Calculated properties

the aqueous cleavage of the Zr-O bond of ZrF3-OZr(OH)3 (a cluster model of ZrO2) by HF with H3O⁺, 3 further explicit waters, etchant at 1 mol/L, its parts already together, a path on which the metal first binds the new group / PBE0-D3(BJ)/SMD//B3LYP-D4 (remark: this method missed its lab check; the metal has fewer neighbors than in many solids, so may react far more easily than its film; the metal may hold too few waters; ωB97M-V's barriers on metals are below measured ones; forms with a further bridge, which can be much lower, were left out) / Gibbs energy barrier at 25 °C (largest rise from the reactants or any minimum reached first) 43.5 kJ/mol / log10 of the Eyring rate per bond in s⁻¹ (25 °C, 1 mol/L of preassociated etchant) 5.2
the aqueous cleavage of the Si-N bond of Si(OH)3-NHSiH3 (a cluster model of silicon nitride) by HF, 6 further explicit waters, etchant at 1 mol/L, associative path / ωB97M-V/C-PCM//B3LYP-D4 (remark: this method missed its lab check; ωB97M-V's Si-N barriers are far below those from measured etch rates) / Gibbs energy barrier at 25 °C (largest rise from the reactants or any minimum reached first) 51.2 kJ/mol / log10 of the Eyring rate per bond in s⁻¹ (25 °C, 1 mol/L of etchant) 3.8
acidic Zr–O hydrolysis (cluster: Zr(OH)F₂-OZr(OH)₃, model for: ZrO₂, etchant: aq. H₃O⁺), with 3 extra water molecules treated explicitly, 1 mol L⁻¹ etchant, via hydrolysis / PBE0-D3(BJ)/SMD//B3LYP-D4 (remark: this method missed its lab check; the metal has fewer neighbors than in many solids, so may react far more easily than its film; the metal may hold too few waters; ωB97M-V's barriers on metals are below measured ones; forms with a further bridge, which can be much lower, were left out) / Gibbs energy barrier at 25 °C (largest rise from the reactants or any minimum reached first) 50.3 kJ/mol / log10 of the Eyring rate per bond in s⁻¹ (25 °C, 1 mol/L of etchant) 4.0
the aqueous cleavage of the Si-Si bond of SiH2(SiH3)-SiH3 (a cluster model of silicon) by F⁻, 4 further explicit waters, etchant at 1 mol/L, an alternative to the lowest path found, associative path / DLPNO-CCSD(T)/CBS//B3LYP-D4 plus ωB97M-V/SMD solvation (remark: this method missed its lab check) / Gibbs energy barrier at 25 °C (largest rise from the reactants or any minimum reached first) 125.6 kJ/mol
wet-etch step in which HF in water breaks the Si-O bond of the SiO₂ cluster model SiF₃-OSi(OH)₃, with 1 additional explicit H₂O, etchant 1 mol/L, alternative associative mechanism, not the lowest-barrier path found / DLPNO-CCSD(T)/CBS//B3LYP-D4 plus ωB97M-V/SMD solvation (remark: this method missed its lab check; a structure keeps a stray imaginary mode) / Gibbs energy barrier at 25 °C (largest rise from the reactants or any minimum reached first) 52.1 kJ/mol
aqueous-phase reaction WO₂(OH)-OWO₂OH + H2C2O4 breaking the W-O bond (cluster model of WO₃), with 3 more explicit water molecules and 1 mol dm⁻³ etchant, entering group attaches to the metal first, not the most favourable route found / r2SCAN-D4/SMD//B3LYP-D4 (remark: this method missed its lab check; rough, as a constrained structure stands in for a saddle; the metal has fewer neighbors than in many solids, so may react far more easily than its film; the metal may hold too few waters; ωB97M-V's barriers on metals are below measured ones; forms with a further bridge, which can be much lower, were left out) / Gibbs energy barrier at 25 °C (largest rise from the reactants or any minimum reached first) 53.0 kJ/mol
water attack on the Si-O bond of Si(OH)₂-O in the Si(OH)₂O(SiH₂O) ring (cluster model for strained SiO₂), aided by NH₃, in aqueous solution, 3 added explicit waters, c(etchant) = 1 mol/L, associative path instead of the lowest path located / ωB97M-V/SMD//B3LYP-D4 (remark: this method missed its lab check) / Gibbs energy barrier at 25 °C (largest rise from the reactants or any minimum reached first) 24.6 kJ/mol
the aqueous cleavage of the Si-O bond of Si(OH)2-O in the ring Si(OH)2O(SiH2O)3 (a cluster model of SiO2) by HO2⁻ (keeping its O-O bond), 3 further explicit waters, etchant at 1 mol/L, associative path / PBE0-D3(BJ)/SMD//B3LYP-D4 (remark: this method missed its lab check) / Gibbs energy barrier at 25 °C (largest rise from the reactants or any minimum reached first) 62.5 kJ/mol / log10 of the Eyring rate per bond in s⁻¹ (25 °C, 1 mol/L of etchant) 1.8
wet-etch step in which H₃PO₄ in water breaks the Si-N bond of the SiCN cluster model Si(NH₂)₃-N(CH₃)SiH₃, 3 additional explicit water molecules, 1 M etchant, associative mechanism / r2SCAN-D4/SMD//B3LYP-D4 (remark: this method missed its lab check; probably overstates the barrier, as another protonated group would leave first; ωB97M-V's Si-N barriers are far below those from measured etch rates) / Gibbs energy barrier at 25 °C (largest rise from the reactants or any minimum reached first, even off the path) 43.4 kJ/mol / log10 of the Eyring rate per bond in s⁻¹ (25 °C, 1 mol/L of etchant) 5.2
wet-etch step in which HF in water breaks the In-O bond of the In₂O₃ cluster model InCl₂(H₂O)-OIn(OH)₂(H₂O), 3 additional explicit water molecules, 1 M etchant, pathway in which the metal first binds the incoming group / ωB97M-V/C-PCM//B3LYP-D4 (remark: this method missed its lab check; the metal has fewer neighbors than in many solids, so may react far more easily than its film; the metal may hold too few waters; ωB97M-V's barriers on metals are below measured ones; forms with a further bridge, which can be much lower, were left out) / Gibbs energy barrier at 25 °C (largest rise from the reactants or any minimum reached first) 39.9 kJ/mol / log10 of the Eyring rate per bond in s⁻¹ (25 °C, 1 mol/L of etchant) 5.8
the aqueous cleavage of the Si-N bond of SiH(OH)2-NHSiH3 (a cluster model of silicon nitride) by water (helped by NH3), 3 further explicit waters, etchant at 1 mol/L, associative path / PBE0-D3(BJ)/SMD//B3LYP-D4 (remark: this method missed its lab check; ωB97M-V's Si-N barriers are far below those from measured etch rates) / Gibbs energy barrier at 25 °C (largest rise from the reactants or any minimum reached first) 50.2 kJ/mol / log10 of the Eyring rate per bond in s⁻¹ (25 °C, 1 mol/L of etchant) 4.0
aqueous Si-O hydrolysis of low-k OSG (cluster model Si(CH₃)(OH)₂-OSiH₃), in water alone, 1 additional explicit solvent water, direct route with no adduct / ωB97M-V/SMD//B3LYP-D4 (remark: this method missed its lab check) / Gibbs energy barrier at 25 °C (largest rise from the reactants or any minimum reached first) 128.6 kJ/mol / log10 of the Eyring rate per bond in s⁻¹ (25 °C, in pure water) -9.7
aqueous cleavage of the Al-N bond of Al(NH₂)₂(NH₃)-NHAl(NH₂)₂(NH₃) (a cluster model of AlN) by H₂O₂ (keeping its O-O bond), 3 additional explicit water molecules, 1 M etchant, pathway in which the metal first binds the incoming group / LC-ωPBE-D3(BJ)/SMD//B3LYP-D4 (remark: this method missed its lab check; the metal has fewer neighbors than in many solids, so may react far more easily than its film; the metal may hold too few waters; ωB97M-V's barriers on metals are below measured ones; forms with a further bridge, which can be much lower, were left out) / Gibbs energy barrier at 25 °C (largest rise from the reactants or any minimum reached first, even off the path) 56.5 kJ/mol / log10 of the Eyring rate per bond in s⁻¹ (25 °C, 1 mol/L of etchant) 2.9
wet-etch step in which HCl in water breaks the Ge-O bond of the GeO₂ cluster model Ge(OGeH₃)₂(OH)-OGeH₃, extra explicit H2O: 3, etchant: 1 mol/L, preassociated, mechanism: associative / ωB97M-V/C-PCM//B3LYP-D4 (remark: this method missed its lab check) / Gibbs energy barrier at 25 °C (largest rise from the reactants or any minimum reached first) 18.1 kJ/mol / log10 of the Eyring rate per bond in s⁻¹ (25 °C, 1 mol/L of preassociated etchant) 9.6
the aqueous cleavage of the Si-Si bond of SiH-Si under the dimer of a nine-atom cage cut from Si(100) and capped with H (a cluster model of silicon) by HF2⁻, 3 further explicit waters, etchant at 1 mol/L, associative path / r2SCAN-D4/SMD//B3LYP-D4 (remark: this method missed its lab check) / Gibbs energy barrier at 25 °C (largest rise from the reactants or any minimum reached first) 106.9 kJ/mol / log10 of the Eyring rate per bond in s⁻¹ (25 °C, 1 mol/L of etchant) -5.9
the aqueous cleavage of the Ge-Ge bond of Ge(GeH3)3-GeH3 (a cluster model of germanium) by F⁻ with NH4⁺, 3 further explicit waters, etchant at 1 mol/L, its parts already together, direct path with no adduct / PBE0-D3(BJ)/SMD//B3LYP-D4 (remark: this method missed its lab check; ωB97M-V's barriers for Ge and SiGe are far above those from measured etch rates) / Gibbs energy barrier at 25 °C (largest rise from the reactants or any minimum reached first) 171.1 kJ/mol / log10 of the Eyring rate per bond in s⁻¹ (25 °C, 1 mol/L of preassociated etchant) -17.2
wet-etch step in which aqueous OH⁻ breaks the Si-Ge bond of the SiGe cluster model SiH₂(GeH₃)-GeH₃, 1 further explicit water, etchant at 1 mol/L, an alternative to the lowest path found, direct path with no adduct / LC-ωPBE-D3(BJ)/SMD//B3LYP-D4 (remark: this method missed its lab check; with so few waters the barrier may be far off; ωB97M-V's barriers for Ge and SiGe are far above those from measured etch rates) / Gibbs energy barrier at 25 °C (largest rise from the reactants or any minimum reached first) 48.9 kJ/mol
acidic Si–Ge hydrolysis (cluster: Si(GeH₃)₂(OH)-GeH₃, model for: SiGe, etchant: aq. H₃O⁺), direct mechanism with no adduct intermediate, 3 additional explicit waters, etchant concentration 1 mol/L / r2SCAN-D4/SMD//B3LYP-D4 (remark: this method missed its lab check; probably too high, as the hydronium must stay beside the bond; ωB97M-V's barriers for Ge and SiGe are far above those from measured etch rates) / Gibbs energy barrier at 25 °C (largest rise from the reactants or any minimum reached first) 137.9 kJ/mol / log10 of the Eyring rate per bond in s⁻¹ (25 °C, 1 mol/L of etchant) -11.4
the aqueous oxidation of the Ge-Ge bond of GeH(GeH3)2-GeH3 (a cluster model of germanium) by H2O2 with HF, 3 further explicit waters, etchant at 1 mol/L, its parts already together, one-step oxidation / ωB97M-V/SMD//B3LYP-D4 (remark: this method missed its lab check; B3LYP-D4 and ωB97M-V disagree, so the saddle may be misplaced; probably too high, as this functional overestimates saddles with a long O-O bond; ωB97M-V's barriers for Ge and SiGe are far above those from measured etch rates) / Gibbs energy barrier at 25 °C (largest rise from the reactants or any minimum reached first) 160.5 kJ/mol / log10 of the Eyring rate per bond in s⁻¹ (25 °C, 1 mol/L of preassociated etchant) -15.3
breaking of the Ge-Si bond in a cluster model of SiGe, Ge(SiH₃)₃-SiH₃, by HF with H₃O⁺ participation in the aqueous phase, 3 extra explicit H2O, [preassociated etchant] = 1 M, direct route, no adduct / ωB97M-V/C-PCM//B3LYP-D4 (remark: this method missed its lab check; a lower path may exist; ωB97M-V's barriers for Ge and SiGe are far above those from measured etch rates) / Gibbs energy barrier at 25 °C (largest rise from the reactants or any minimum reached first) 197.1 kJ/mol / log10 of the Eyring rate per bond in s⁻¹ (25 °C, 1 mol/L of preassociated etchant) -21.7
aqueous Ge-Si scission with F⁻ as the etching species (GeH₂(SiH₃)-SiH₃ cluster for SiGe), direct mechanism with no adduct intermediate, 2 additional explicit waters, etchant concentration 1 mol/L / ωB97M-V/C-PCM//B3LYP-D4 (remark: this method missed its lab check; ωB97M-V's barriers for Ge and SiGe are far above those from measured etch rates) / Gibbs energy barrier at 25 °C (largest rise from the reactants or any minimum reached first) 151.1 kJ/mol / log10 of the Eyring rate per bond in s⁻¹ (25 °C, 1 mol/L of etchant) -13.7
breaking of the germanium-germanium bond in Ge(OH)F₂-GeH₃ (a molecular model of germanium) by the OH⁻ ion in water, 3 additional explicit water molecules, 1 M etchant, associative mechanism / LC-ωPBE-D3(BJ)/SMD//B3LYP-D4 (remark: this method missed its lab check; ωB97M-V's barriers for Ge and SiGe are far above those from measured etch rates) / Gibbs energy barrier at 25 °C (largest rise from the reactants or any minimum reached first) 139.0 kJ/mol / log10 of the Eyring rate per bond in s⁻¹ (25 °C, 1 mol/L of etchant) -11.6
the aqueous cleavage of the Sn-O bond of Sn(OH)3-OSn(OH)3 (a cluster model of SnO2) by F⁻, 3 further explicit waters, etchant at 1 mol/L, a path on which the metal first binds the new group / ωB97M-V/SMD//B3LYP-D4 (remark: this method missed its lab check; the metal has fewer neighbors than in many solids, so may react far more easily than its film; the metal may hold too few waters; ωB97M-V's barriers on metals are below measured ones; forms with a further bridge, which can be much lower, were left out) / Gibbs energy barrier at 25 °C (largest rise from the reactants or any minimum reached first) 47.9 kJ/mol / log10 of the Eyring rate per bond in s⁻¹ (25 °C, 1 mol/L of etchant) 4.4
the aqueous cleavage of the Nb-O bond of NbO(OH)2-ONbO(OH)2 (a cluster model of Nb2O5) by water, 3 further explicit waters, in pure water, hydrolysis / PBE0-D3(BJ)/SMD//B3LYP-D4 (remark: this method missed its lab check; the metal has fewer neighbors than in many solids, so may react far more easily than its film; the metal may hold too few waters; ωB97M-V's barriers on metals are below measured ones; forms with a further bridge, which can be much lower, were left out) / Gibbs energy barrier at 25 °C (largest rise from the reactants or any minimum reached first) 33.5 kJ/mol / log10 of the Eyring rate per bond in s⁻¹ (25 °C, in pure water) 6.9
oxidation of SiH₂(OH)-SiH₃ (a cluster analogue of silicon) at its Si-Si linkage by H₂O₂ plus NH₃ in aqueous media, 1 mol dm⁻³ preassociated etchant, 3 further water molecules treated explicitly, oxidation in more than one elementary step / ωB97M-V/SMD//B3LYP-D4 (remark: this method missed its lab check) / Gibbs energy barrier at 25 °C (largest rise from the reactants or any minimum reached first) 51.1 kJ/mol / log10 of the Eyring rate per bond in s⁻¹ (25 °C, 1 mol/L of preassociated etchant) 3.8
wet-etch step in which HF in water breaks the Si-O bond of the SiO₂ cluster model Si(OH)₂F-OSiH₃, with 1 additional explicit H₂O, etchant 1 mol/L, alternative associative mechanism, not the lowest-barrier path found / r2SCAN-D4/SMD//B3LYP-D4 (remark: this method missed its lab check; a structure keeps a stray imaginary mode) / Gibbs energy barrier at 25 °C (largest rise from the reactants or any minimum reached first) 53.0 kJ/mol
the aqueous oxidation of the Ge-H bond of GeH(GeH3)(OH)-H (a cluster model of germanium) by HO2⁻, 3 further explicit waters, etchant at 1 mol/L, an alternative to the lowest path found, one-step oxidation / LC-ωPBE-D3(BJ)/SMD//B3LYP-D4 (remark: this method missed its lab check; ωB97M-V's barriers for Ge and SiGe are far above those from measured etch rates) / Gibbs energy barrier at 25 °C (largest rise from the reactants or any minimum reached first) 139.8 kJ/mol
the aqueous cleavage of the Ta-O bond of TaO(OH)2-OTaO(OH)2 (a cluster model of Ta2O5) by NH3, 3 further explicit waters, etchant at 1 mol/L, an alternative to the lowest path found, a path on which the metal first binds the new group / r2SCAN-D4/SMD//B3LYP-D4 (remark: this method missed its lab check; the metal has fewer neighbors than in many solids, so may react far more easily than its film; the metal may hold too few waters; ωB97M-V's barriers on metals are below measured ones; forms with a further bridge, which can be much lower, were left out) / Gibbs energy barrier at 25 °C (largest rise from the reactants or any minimum reached first) 72.3 kJ/mol
combined attack of H₃PO₄(aq) and H₃O⁺(aq) that cleaves the Si–N bond in silicon nitride modeled as the cluster Si(NHSiH₃)(NH₂)₂-NH₂, extra explicit H2O: 3, etchant: 1 mol/L, preassociated, mechanism: associative / LC-ωPBE-D3(BJ)/SMD//B3LYP-D4 (remark: this method missed its lab check; ωB97M-V's Si-N barriers are far below those from measured etch rates) / Gibbs energy barrier at 25 °C (largest rise from the reactants or any minimum reached first, even off the path) 44.1 kJ/mol / log10 of the Eyring rate per bond in s⁻¹ (25 °C, 1 mol/L of preassociated etchant) 5.1
GeH₂(OH)-SiH₃ + HF₂⁻ + NH₄⁺ reaction (aqueous, Ge-Si cleavage, SiGe cluster model), associative mechanism, not the lowest pathway located, 3 additional explicit waters, preformed etchant complex at 1 mol/L / ωB97M-V/C-PCM//B3LYP-D4 (remark: this method missed its lab check; rough, as a constrained structure stands in for a saddle; ωB97M-V's barriers for Ge and SiGe are far above those from measured etch rates) / Gibbs energy barrier at 25 °C (largest rise from the reactants or any minimum reached first) 156.2 kJ/mol
aqueous reaction of H₃PO₄ with Si(NHSiH₃)₂(NH₂)–NH₂ (a molecular model of silicon nitride) to cleave the Si–N linkage, 3 additional explicit water molecules, 1 M etchant, associative mechanism / ωB97M-V/SMD//B3LYP-D4 (remark: this method missed its lab check; rough, as its top isn't a saddle; ωB97M-V's Si-N barriers are far below those from measured etch rates) / Gibbs energy barrier at 25 °C (largest rise from the reactants or any minimum reached first) 13.6 kJ/mol / log10 of the Eyring rate per bond in s⁻¹ (25 °C, 1 mol/L of etchant) 10.4
wet-etch step in which aqueous OH⁻ breaks the Ge-O bond of the GeO₂ cluster model Ge(OGeH₃)₂(OH)-OGeH₃, 3 additional explicit water molecules, 1 M etchant, associative mechanism / ωB97M-V/SMD//B3LYP-D4 (remark: this method missed its lab check) / Gibbs energy barrier at 25 °C (largest rise from the reactants or any minimum reached first) 40.6 kJ/mol / log10 of the Eyring rate per bond in s⁻¹ (25 °C, 1 mol/L of etchant) 5.7 / log10 of the second-order Eyring rate constant per bond in L mol⁻¹ s⁻¹ (25 °C, dilute limit) 6.3